Computed values

PBEsol run on In4PAs3 in Pm finished: volume = 27.5 Å³/atom
PET-OMat-S (machine-learned potential) run on Fe2CoMn in P4/mmm finished: volume = 11.3 Å³/atom